DFT results

## scandium at the Σ3 (111)[1-10] symmetric tilt grain boundary in fcc copper, most stable site, one solute atom per 0.66 nm²
DFT-r2SCAN results
shortest Sc-Cu distance from the solute: 2.60 angstrom
Bader charge of the Sc solute: 1.51 e
scandium solute atomic volume from Voronoi analysis: 12.6 Å3